Computed values

cubic Hf3N4 (I-43d); r²SCAN (remark: signs depend on the cell's orientation); electronic part of the linear electro-optic coefficient r41: -0.22 pm/V
Hf3GeO8 (P-43m); r²SCAN (remark: signs depend on the cell's orientation); electronic part of the linear electro-optic coefficient r41: 0.53 pm/V
potassium hexafluorogermanate (P6₃mc); r²SCAN (remark: signs depend on the cell's orientation); electronic part of the linear electro-optic coefficient r13: -0.07 pm/V; electronic part of the linear electro-optic coefficient r51: -0.07 pm/V; electronic part of the linear electro-optic coefficient r33: -0.02 pm/V
Ag2BeSiSe4 (I-4); r²SCAN (remark: signs depend on the cell's orientation); electronic part of the linear electro-optic coefficient r41: -1.93 pm/V; electronic part of the linear electro-optic coefficient r63: -1.80 pm/V; electronic part of the linear electro-optic coefficient r13: -0.83 pm/V; electronic part of the linear electro-optic coefficient r51: -0.89 pm/V
Ca2AlRhO5 (Cmc21); r²SCAN (remark: signs depend on the cell's orientation); electronic part of the linear electro-optic coefficient r33: -0.07 pm/V; electronic part of the linear electro-optic coefficient r42: -0.76 pm/V; electronic part of the linear electro-optic coefficient r13: 0.31 pm/V; electronic part of the linear electro-optic coefficient r51: 0.42 pm/V; electronic part of the linear electro-optic coefficient r23: -0.66 pm/V
BaSi₄O₉ (P6̄c2); r²SCAN (remark: signs depend on the cell's orientation); electronic part of the linear electro-optic coefficient r22: -0.17 pm/V
CaBi₂HfO₆ (R3); r²SCAN (remark: signs depend on the cell's orientation); electronic part of the linear electro-optic coefficient r33: -0.87 pm/V; electronic part of the linear electro-optic coefficient r13: -1.07 pm/V; electronic part of the linear electro-optic coefficient r51: -1.13 pm/V; electronic part of the linear electro-optic coefficient r22: -0.42 pm/V; electronic part of the linear electro-optic coefficient r41: 0.00 pm/V; electronic part of the linear electro-optic coefficient r11: -0.32 pm/V
SrMgSF₂ (P4mm); r²SCAN (remark: signs depend on the cell's orientation); electronic part of the linear electro-optic coefficient r13: 0.32 pm/V; electronic part of the linear electro-optic coefficient r51: 0.36 pm/V; electronic part of the linear electro-optic coefficient r33: -0.81 pm/V
MgZn₇O₈ (Cm); r²SCAN (remark: signs depend on the cell's orientation); electronic part of the linear electro-optic coefficient r11: 3.64 pm/V; electronic part of the linear electro-optic coefficient r21: -1.44 pm/V; electronic part of the linear electro-optic coefficient r31: -1.42 pm/V; electronic part of the linear electro-optic coefficient r62: -1.42 pm/V; electronic part of the linear electro-optic coefficient r53: -1.40 pm/V; electronic part of the linear electro-optic coefficient r42: -0.24 pm/V
MoO3 (Pc); r²SCAN and r²SCAN+rVV10 (remark: signs depend on the cell's orientation); electronic part of the linear electro-optic coefficient r62: 1.59 pm/V; electronic part of the linear electro-optic coefficient r53: 1.37 pm/V; electronic part of the linear electro-optic coefficient r42: 0.37 pm/V; electronic part of the linear electro-optic coefficient r11: 1.09 pm/V; electronic part of the linear electro-optic coefficient r13: -0.43 pm/V; electronic part of the linear electro-optic coefficient r33: 1.23 pm/V
AlNb₃(PO₄)₆ (R3); r²SCAN (remark: signs depend on the cell's orientation); electronic part of the linear electro-optic coefficient r33: 0.81 pm/V; electronic part of the linear electro-optic coefficient r11: 0.50 pm/V; electronic part of the linear electro-optic coefficient r22: -0.42 pm/V; electronic part of the linear electro-optic coefficient r13: -0.31 pm/V; electronic part of the linear electro-optic coefficient r51: -0.32 pm/V; electronic part of the linear electro-optic coefficient r41: 0.00 pm/V
Rb₂Te₂ (P6̄2m); r²SCAN and r²SCAN+rVV10 (remark: signs depend on the cell's orientation); electronic part of the linear electro-optic coefficient r11: -0.05 pm/V
rubidium bromate (R3m); r²SCAN (remark: signs depend on the cell's orientation); electronic part of the linear electro-optic coefficient r33: -1.32 pm/V; electronic part of the linear electro-optic coefficient r51: -0.87 pm/V; electronic part of the linear electro-optic coefficient r13: -0.74 pm/V; electronic part of the linear electro-optic coefficient r22: 0.33 pm/V
HgZnS₂ (Pmn2₁); r²SCAN (remark: signs depend on the cell's orientation); electronic part of the linear electro-optic coefficient r33: 3.11 pm/V; electronic part of the linear electro-optic coefficient r51: -1.19 pm/V; electronic part of the linear electro-optic coefficient r13: -1.15 pm/V; electronic part of the linear electro-optic coefficient r23: -0.97 pm/V; electronic part of the linear electro-optic coefficient r42: -1.02 pm/V
CdZnTe₂ (Cm); r²SCAN and r²SCAN+rVV10 (remark: signs depend on the cell's orientation); electronic part of the linear electro-optic coefficient r11: -4.36 pm/V; electronic part of the linear electro-optic coefficient r42: 3.59 pm/V; electronic part of the linear electro-optic coefficient r23: 3.63 pm/V; electronic part of the linear electro-optic coefficient r31: 2.61 pm/V; electronic part of the linear electro-optic coefficient r53: 2.63 pm/V; electronic part of the linear electro-optic coefficient r33: -2.16 pm/V
Ag2ZnSiTe4 (I-4); r²SCAN and r²SCAN+rVV10 (remark: signs depend on the cell's orientation); electronic part of the linear electro-optic coefficient r41: -5.24 pm/V; electronic part of the linear electro-optic coefficient r63: -5.21 pm/V; electronic part of the linear electro-optic coefficient r51: 0.39 pm/V; electronic part of the linear electro-optic coefficient r13: 0.38 pm/V
Pr₃WO₆(BO₃) (P6₃); r²SCAN (remark: signs depend on the cell's orientation); electronic part of the linear electro-optic coefficient r33: 0.33 pm/V; electronic part of the linear electro-optic coefficient r13: -0.08 pm/V; electronic part of the linear electro-optic coefficient r41: 0.00 pm/V; electronic part of the linear electro-optic coefficient r51: -0.08 pm/V
KMgBO3 (P213); r²SCAN (remark: signs depend on the cell's orientation); electronic part of the linear electro-optic coefficient r41: -0.09 pm/V
La3CuSnSe7 (P63); r²SCAN and r²SCAN+rVV10 (remark: signs depend on the cell's orientation); electronic part of the linear electro-optic coefficient r51: -1.09 pm/V; electronic part of the linear electro-optic coefficient r13: -1.06 pm/V; electronic part of the linear electro-optic coefficient r41: 0.00 pm/V; electronic part of the linear electro-optic coefficient r33: 0.83 pm/V
SrCaNF (R3m); r²SCAN (remark: signs depend on the cell's orientation); electronic part of the linear electro-optic coefficient r13: 2.88 pm/V; electronic part of the linear electro-optic coefficient r51: 3.76 pm/V; electronic part of the linear electro-optic coefficient r22: 2.80 pm/V; electronic part of the linear electro-optic coefficient r33: -0.16 pm/V
MgZnO2 (Pna21); r²SCAN (remark: signs depend on the cell's orientation); electronic part of the linear electro-optic coefficient r33: -1.92 pm/V; electronic part of the linear electro-optic coefficient r23: 0.61 pm/V; electronic part of the linear electro-optic coefficient r13: 0.60 pm/V; electronic part of the linear electro-optic coefficient r42: 0.59 pm/V; electronic part of the linear electro-optic coefficient r51: 0.59 pm/V
MgBeSi₂P₄ (I4̄); r²SCAN (remark: signs depend on the cell's orientation); electronic part of the linear electro-optic coefficient r63: 2.01 pm/V; electronic part of the linear electro-optic coefficient r41: 1.94 pm/V; electronic part of the linear electro-optic coefficient r13: -0.37 pm/V; electronic part of the linear electro-optic coefficient r51: -0.36 pm/V
La₂WO₆ (Pmn2₁); r²SCAN (remark: signs depend on the cell's orientation); electronic part of the linear electro-optic coefficient r13: -0.21 pm/V; electronic part of the linear electro-optic coefficient r33: -0.02 pm/V; electronic part of the linear electro-optic coefficient r51: -0.21 pm/V; electronic part of the linear electro-optic coefficient r23: -0.17 pm/V; electronic part of the linear electro-optic coefficient r42: -0.16 pm/V
ZnGa₂SiAs₄ (I4̄2m); r²SCAN (remark: signs depend on the cell's orientation); electronic part of the linear electro-optic coefficient r63: 3.12 pm/V; electronic part of the linear electro-optic coefficient r41: 3.08 pm/V
praseodymium formate (R3m); r²SCAN (remark: signs depend on the cell's orientation); electronic part of the linear electro-optic coefficient r22: -1.15 pm/V; electronic part of the linear electro-optic coefficient r51: -0.01 pm/V; electronic part of the linear electro-optic coefficient r33: 0.32 pm/V; electronic part of the linear electro-optic coefficient r13: -0.01 pm/V
Ru₂As₃P (Pm); r²SCAN (remark: signs depend on the cell's orientation); electronic part of the linear electro-optic coefficient r11: 0.77 pm/V; electronic part of the linear electro-optic coefficient r21: 0.20 pm/V; electronic part of the linear electro-optic coefficient r23: -0.56 pm/V; electronic part of the linear electro-optic coefficient r31: 0.13 pm/V; electronic part of the linear electro-optic coefficient r33: -0.36 pm/V; electronic part of the linear electro-optic coefficient r62: 0.16 pm/V
MgAu2(SO4)4 (Fdd2); r²SCAN (remark: signs depend on the cell's orientation); electronic part of the linear electro-optic coefficient r13: -0.52 pm/V; electronic part of the linear electro-optic coefficient r33: -0.35 pm/V; electronic part of the linear electro-optic coefficient r51: -0.55 pm/V; electronic part of the linear electro-optic coefficient r23: -0.06 pm/V; electronic part of the linear electro-optic coefficient r42: -0.04 pm/V
In₅P₃S₃ (Pmm2); r²SCAN and r²SCAN+rVV10 (remark: signs depend on the cell's orientation); electronic part of the linear electro-optic coefficient r51: -2.99 pm/V; electronic part of the linear electro-optic coefficient r13: -2.90 pm/V; electronic part of the linear electro-optic coefficient r23: 2.55 pm/V; electronic part of the linear electro-optic coefficient r42: 2.52 pm/V; electronic part of the linear electro-optic coefficient r33: -0.47 pm/V
Ba₂HfZrN₄ (P4mm); r²SCAN (remark: signs depend on the cell's orientation); electronic part of the linear electro-optic coefficient r51: 0.41 pm/V; electronic part of the linear electro-optic coefficient r33: -0.78 pm/V; electronic part of the linear electro-optic coefficient r13: 0.42 pm/V
HZO (I4₁md); r²SCAN (remark: signs depend on the cell's orientation); electronic part of the linear electro-optic coefficient r51: -0.01 pm/V; electronic part of the linear electro-optic coefficient r33: -0.01 pm/V; electronic part of the linear electro-optic coefficient r13: -0.01 pm/V
CaAgScF₆ (P4₂nm); r²SCAN (remark: signs depend on the cell's orientation); electronic part of the linear electro-optic coefficient r33: 0.16 pm/V; electronic part of the linear electro-optic coefficient r51: 0.31 pm/V; electronic part of the linear electro-optic coefficient r13: 0.33 pm/V
ZnBeS₂ (Pna2₁); r²SCAN (remark: signs depend on the cell's orientation); electronic part of the linear electro-optic coefficient r33: 1.12 pm/V; electronic part of the linear electro-optic coefficient r23: -0.46 pm/V; electronic part of the linear electro-optic coefficient r42: -0.46 pm/V; electronic part of the linear electro-optic coefficient r51: -0.37 pm/V; electronic part of the linear electro-optic coefficient r13: -0.38 pm/V